reaction MoCl4(g) + 2 H2O(g) → Mo(s) + O2(g) + 4 HCl(g) / ωB97M-V with measured sublimation enthalpies (remark: this method missed its lab check) / ΔrH(298 K): 4.37 eV
ZnF₂ surface with (110) orientation, ligand transfer F* + Hhfac → hfac* + HF, which hands hfac to a top Zn atom (originally bonded to 5 F), lateral cell area of 1.65 nm² / ωB97M-V//r2SCAN+rVV10 (remark: not checked against measurements; the product has a lower form) / net reaction energy including product desorption, relative to the separated reactants: -0.12 eV
HfO2 (P21/c), baddeleyite structure, axes a < b < c, β = 100°, in shear on (011) along [100], other stresses relaxed / r2SCAN meta-GGA / ε⊥ (normal to the slip plane) at shear strain γ = 1.4%: 0.1 % / ε⊥ (normal to the slip plane) at shear strain γ = 3.5%: 0.2 % / ε⊥ (normal to the slip plane) at shear strain γ = 7%: 0.5 % / ε⊥ (normal to the slip plane) at shear strain γ = 8.8%: 0.6 % / ε⊥ (normal to the slip plane) at shear strain γ = 10.5%: 0.8 % / ε⊥ (normal to the slip plane) at shear strain γ = 11.4%: 1.0 %
gas-phase reaction Hacac → CH3C(OH)CHCO + CH3, Hacac: acetylacetone (enol) / a collision-limit estimate on ωB97M-V//PBE0-D3(BJ) with Lindemann falloff (remark: not checked against measurements) / common logarithm of an upper bound to k in s⁻¹ at 300 °C, N₂ bath gas at 100 Pa: -15.7
amorphous oxide with a metal composition of In:Ga:Zn = 2:1:1, In atom (bonded to 6 O; to 5 O without the defect; 3.69 Å from the defect) at interstitial H (charge +1; as a hydroxyl; nearest metals Zn at 2.4 Å, In at 2.6 Å, Zn at 2.6 Å, Ga at 2.7 Å and In at 2.8 Å) / HSE06 on r2SCAN geometries (remark: such values missed their lab check, which had only other elements; a learned potential made the glass; includes a lasting rearrangement of the glass) / quadrupole coupling constant C_Q of ¹¹⁵In: 226 MHz
elementary step CH₂CHC* → CHCHC* + H* on the Ni-terminated (100) surface of δ-Ni₂Si (axes b < a < c) / optB88-vdW//rev-vdW-DF2 (remark: the same calculation in rev-vdW-DF2 missed its lab check) / intrinsic activation energy of the surface step, from the adsorbed reactant: 0.98 eV
silicon-I, C interstitial neighboring a substitutional Ga impurity (Cᵢ–Ga_{Si}), N↑ − N↓ equivalent to 1 μB at q = 0 and 0 μB at q = -1, higher-lying local minimum at q = 0 / HSE06 hybrid DFT (remark: such values missed their lab check) / PL FWHM (0 K, electron capture, initial charge 0): 0.13 eV / full width at half maximum of the emission band at 0 K for hole capture at charge -1: 0.13 eV
natively oxidised molybdenum (modelled by amorphous MoO₃ with 4.1 OH per square nanometre) against amorphous HfO₂ with 6.7 OH per square nanometre, initial uptake of tetrakis(dimethylamido)hafnium with no inhibitor, p_precursor = 10 Pa / transition-state theory on HSE06-D3(BJ)//r2SCAN+rVV10 (no better than guessing on published processes) (remark: r2SCAN+rVV10 missed its lab check on sticking probabilities; first steps on ideal surfaces, not a film's selectivity; one patch of a glass that a learned potential made; this approach missed its lab check on selectivity; uptake on oxidised Mo may be too high) / base-10 logarithm of the oxidized-Mo-to-HfO₂ uptake rate ratio at 150 °C: 0.0 / base-10 logarithm of the oxidized-Mo-to-HfO₂ uptake rate ratio at 250 °C: 0.0 / base-10 logarithm of the oxidized-Mo-to-HfO₂ uptake rate ratio at 350 °C: 0.0
polar o-HfO₂ with 18.8% of the cations replaced by Cr and 4.69% of the O sites left vacant as compensation, zero external stress, random alloy modelled by one Hf₂₆Cr₆O₆₁ SQS / r2SCAN meta-GGA (remark: not checked against measurements) / a-axis length: 5.199 angstrom / b lattice parameter: 5.009 angstrom / unit-cell parameter c: 5.038 angstrom
extra molybdenum atom in phosphosilicate glass with a 1:8 P-to-Si ratio, EF at midgap / DD-PBE0 on r2SCAN geometries (remark: not checked against measurements; the glass is a bond-switching model; no lower charge was tried) / energetically favored charge state: 2 e
Cu diffusion along the Σ3 (111)[1-10] symmetric tilt grain boundary in fcc Al / RPBE (remark: the same calculation in r2SCAN missed its lab check) / Em of the substitutional Cu–Al vacancy pair along [1-10]: 0.44 eV / Em of the substitutional Cu–Al vacancy pair along [11-2]: 0.44 eV / activation energy for migration of the Cu interstitial or interstitialcy along [1-10]: 0.41 eV / activation energy for migration of the Cu interstitial or interstitialcy along [11-2]: 0.41 eV
amorphous ZrF₄ (a-ZrF₄), reaction Zr(hfac)* + 3 F* → Zr vacancy + ZrF3(hfac)(g) at a top Zr atom (originally bonded to 6 F), lateral cell area of 1.39 nm² / RPBE//r2SCAN+rVV10 (remark: not checked against measurements; one site of one small amorphous model) / energy required for desorption of the etch product: 0.93 eV
Si-N bond-breaking reaction in wet etching of silicon nitride by aqueous HF plus H₃O⁺ (cluster model Si(NH₂)₃-N(SiH₃)₂), 3 extra explicit H2O, [preassociated etchant] = 1 M, associative alternative to the lowest-energy path found / DLPNO-CCSD(T)/CBS//B3LYP-D4 plus ωB97M-V/SMD solvation (remark: this method missed its lab check; ωB97M-V's Si-N barriers are far below those from measured etch rates) / Gibbs free energy barrier at 25 °C (largest rise from the reactants or any preceding minimum): 94.5 kJ/mol
amorphous oxide with a metal composition of In:Ga:Zn = 5:1:3, O atom (neighbours Ga at 1.85 Å (which has 4 O), Zn at 1.97 Å (4 O), In at 2.11 Å (5 O), Zn at 2.46 Å (3 O); 3.19 Å from the defect) at an O vacancy (charge 0; the missing O was bonded to 2 In and 2 Zn; nearest metals Zn at 1.7 Å, Zn at 1.8 Å, In at 2.4 Å, In at 2.7 Å and Zn at 2.7 Å), convolved with a 1 eV broadening function, energies calibrated on the observed peak of ZnO / LAK with a full core hole on r2SCAN geometries (remark: such values missed their lab check; a learned potential made the glass) / oxygen K-edge photoabsorption onset (defined by σ reaching 0.25 Mb): 531.74 eV / center of mass of the O K-edge XAS spectrum between 528 and 548 eV: 538.34 eV / E_peak of the O K-edge absorption (single peak): 534.8 eV
the gas-phase dissociative ionization e⁻ + Ta(NEt)I3 → Ta(NEt)I2⁺ + I + 2 e⁻ / r2SCAN-D4//ωB97X-D3(BJ) (remark: not checked against measurements) / 0 K thermochemical limit for the reaction: 10.89 eV
wet-etch reaction in which aqueous F⁻ breaks the Si-Si bond of silicon modeled as a Si(OH)F₂-SiH₃ cluster, with 3 extra explicit water molecules and 1 M etchant, via an associative route / DLPNO-CCSD(T)/CBS//B3LYP-D4 plus ωB97M-V/SMD solvation (remark: this method missed its lab check; the change with temperature is unreliable) / decadic logarithm of the Eyring–Polanyi rate per bond in s⁻¹ at 80 °C with etchant at 1 mol dm⁻³: 0.9
amorphous Si₂N₂O slab bearing NH₂ (1.7 nm⁻²), OH (3.4 nm⁻²) and NH (3.4 nm⁻²), reaction O-H* + MoCl5 → O-MoCl4* + HCl, lateral cell area: 1.18 nm² / r2SCAN+rVV10 (remark: this method missed its lab check on barriers; its edge-sharing tetrahedra may be unusually reactive; one patch of a glass that a learned potential made; the products lie above the transition state; the saddle may be that of another motion; the slab has a lower form) / transition-state energy relative to the separated reactants: -0.86 eV / largest barrier from a minimum on the path itself: 1.20 eV
W(110) (clean surface), reaction Ru(tmm)(CO)3 → C7H5O3Ru* + H* (by C-H scission; Ru(tmm)(CO)3 = tricarbonyl(trimethylenemethane)ruthenium) at a full inhibitor layer of ethanol (bound by EtOH → C2H5O* + ½ H2; 6.7 per nm²), 1.48 nm² surface unit cell, gas-phase pressure of 10 Pa / transition-state theory on r2SCAN+rVV10 (remark: not checked against measurements; from a constrained structure, not a true saddle; the inhibitors move aside, over an unknown barrier; the top may be a constrained point on the way into the layer; with estimated vibrations) / base-10 logarithm of the per-site net rate in s⁻¹ at 150 °C, assuming no competing reactions: -41.6 / base-10 logarithm of the per-site net rate in s⁻¹ at 250 °C, assuming no competing reactions: -34.4 / base-10 logarithm of the per-site net rate in s⁻¹ at 350 °C, assuming no competing reactions: -29.5
amorphous SiO2 with 4.1 OH per nm², reaction O-H* + HfCp(NMe2)3 → O-Hf(C5H5)(NMe2)2* + HNMe2 (HfCp(NMe2)3 = (cyclopentadienyl)tris(dimethylamido)hafnium) at a full inhibitor layer of butyltrihydroxysilane (bound by Si(nBu)(OH)3 + H* → SiC4H11O2* + H2O; 2.8 per nm²), 1.45 nm² cell, gas at 10 Pa / transition-state theory on ωB97M-V//r2SCAN+rVV10 (remark: not checked against measurements; an unconfirmed saddle; one patch of a glass that a learned potential made; the slab has a lower form; with estimated vibrations) / log10(k/s⁻¹) from the adsorbed state at 250 °C: -0.5
amorphous oxide with a metal composition of In:Ga:Zn = 4:2:3, In atom (bonded to 5 O; 3.12 Å from the defect) at interstitial H (charge -1; as H on metal; nearest metals Zn at 1.7 Å, In at 2.0 Å, Ga at 2.5 Å, Zn at 3.0 Å and In at 3.1 Å) / LAK on r2SCAN geometries (remark: such values missed their lab check, which had only other elements; a learned potential made the glass; usually not the lowest form at this charge; includes a lasting rearrangement of the glass) / quadrupole coupling constant C_Q of ¹¹⁵In: 171 MHz
aqueous wet-etch step in which water breaks the Si-F bond of the post-halogen-etch silicon model cluster SiH(SiH₃)₂-F, associative mechanism, in pure water, 3 extra water molecules treated explicitly / DLPNO-CCSD(T)/CBS//B3LYP-D4 plus ωB97M-V/SMD solvation (remark: this method missed its lab check; in ωB97M-V/SMD it lies below a neighboring minimum, so is no barrier from that side) / ΔG‡(TS1) relative to separated reactants (Si–O formation + 2 H transfers, 25 °C): 82.3 kJ/mol / Gibbs energy change from the separated reactants to transition state 2 (Si–F bond scission accompanied by 2 hydrogen transfers) at 25 °C: 86.7 kJ/mol
amorphous InGaZnO4, O atom (of a hydroxyl; neighbours Ga at 1.89 Å (which has 4 O), Zn at 2.01 Å (5 O); H at 0.971 Å; 0.97 Å from the defect) at interstitial H (charge +1; as a hydroxyl; nearest metals Zn at 2.2 Å, Ga at 2.4 Å, In at 2.7 Å, Ga at 2.8 Å and In at 2.9 Å) / r2SCAN with a full core hole (remark: such values missed their lab check; a learned potential made the glass) / O K-edge absorption onset shift relative to the same atom without the defect: 1.55 eV / centre-of-gravity shift of the O K-edge absorption spectrum with respect to the same atom in the defect-free cell: 0.59 eV
clean α-Al₂O₃(0001) surface, surface Al atom (bonded to 3 O, and to C and Zn of the adsorbate; 0.3 Å above the adsorbate-free surface's top heavy atom) beside intact adsorbed ZnEt2, adsorbate coverage of 0.73 per nm² / PBEsol ΔSCF on r2SCAN+rVV10 geometries (remark: its lab check passed, but had no case like this; at best metastable, as a reacted form is lower) / XPS chemical shift of Al 2p3/2 from the substrate component: 0.21 eV
gas-phase reaction cyclo[CH2CH2CH2CH2CHCH] → cyclo[CH2CH2CH2CHCHCH] + H / a collision-limit estimate on ωB97M(2)//PBE0-D3(BJ) with Lindemann falloff (remark: not checked against measurements) / common logarithm of an upper bound to k in s⁻¹ at 300 °C, N₂ bath gas at 100 Pa: -15.2